When neutral N in an interstitial position in rhombohedral TiTa2Nb3C3 (R3) (36-site supercell) is calculated with r²SCAN+D3(BJ), the average DOS within approximately ±0.4 eV of the Fermi level is 0.392 states/eV per atom.

We ran r2SCAN on a neutral B interstitial in tetragonal ZrCrB (P4/nmm) (24-atom supercell, elemental reference states) and found that its E_form is 1.0 eV.